Calculated properties

With r²SCAN+rVV10, we obtain for Ta2PtSe6 [C2/m] a monolayer thickness between outermost atomic centers of 3.48 Å, an interlayer spacing in the crystal of 6.05 Å and a minimum interlayer atom–atom distance of 3.48 Å. With r²SCAN+rVV10, we obtain for SiAsS [#2] a monolayer thickness between outermost atomic centers of 2.78 Å, an interlayer spacing in the crystal of 5.43 Å and a minimum interlayer atom–atom distance of 3.58 Å. Calculations on C7H12AgNO3S [C2] with r²SCAN+rVV10 yield a monolayer thickness between outermost atomic centers of 14.32 Å, an interlayer spacing in the crystal of 13.14 Å and a minimum interlayer atom–atom distance of 2.34 Å. Calculations on CaS2O6 [R3] with r²SCAN+rVV10 yield a monolayer thickness between outermost atomic centers of 2.84 Å, a lattice strain on going from bulk to free-standing monolayer of 0.9 %, an interlayer spacing in the crystal of 5.55 Å and a minimum interlayer atom–atom distance of 3.16 Å. Calculations on SbOF [#61] with r²SCAN+rVV10 yield a monolayer thickness between outermost atomic centers of 5.17 Å, an interlayer spacing in the crystal of 6.09 Å and a minimum interlayer atom–atom distance of 2.78 Å. With r²SCAN+rVV10, we obtain for Sr<sub>2</sub>Cu<sub>2</sub>Al [#166] a monolayer thickness between outermost atomic centers of 5.02 Å, a lattice strain on going from bulk to free-standing monolayer of 0.7 %, an interlayer spacing in the crystal of 9.20 Å and a minimum interlayer atom–atom distance of 4.04 Å. Calculations on BeCN<sub>2</sub> [#8] with r²SCAN+rVV10 yield a monolayer thickness between outermost atomic centers of 0 Å, a lattice strain on going from bulk to free-standing monolayer of 0.0 %, an interlayer spacing in the crystal of 3.16 Å and a minimum interlayer atom–atom distance of 3.12 Å. Calculations on TeSeO<sub>4</sub> [#59] with r²SCAN+rVV10 yield a monolayer thickness between outermost atomic centers of 2.47 Å, an interlayer spacing in the crystal of 4.10 Å and a minimum interlayer atom–atom distance of 3.07 Å. Calculations on Sr<sub>2</sub>Co<sub>3</sub> [#164] with r²SCAN+rVV10 yield a monolayer thickness between outermost atomic centers of 5.01 Å, a lattice strain on going from bulk to free-standing monolayer of 0.4 %, an interlayer spacing in the crystal of 8.93 Å and a minimum interlayer atom–atom distance of 4.49 Å. With r²SCAN+rVV10, we obtain for InOF [#59] a monolayer thickness between outermost atomic centers of 4.60 Å, an interlayer spacing in the crystal of 5.58 Å and a minimum interlayer atom–atom distance of 2.78 Å. With r²SCAN+rVV10, we obtain for AsTeAt [#156] a monolayer thickness between outermost atomic centers of 3.53 Å, a lattice strain on going from bulk to free-standing monolayer of -0.2 %, an interlayer spacing in the crystal of 6.82 Å and a minimum interlayer atom–atom distance of 4.04 Å. With r²SCAN+rVV10, we obtain for InS [#187] a monolayer thickness between outermost atomic centers of 5.15 Å, a lattice strain on going from bulk to free-standing monolayer of -0.3 %, an interlayer spacing in the crystal of 8.12 Å and a minimum interlayer atom–atom distance of 3.73 Å.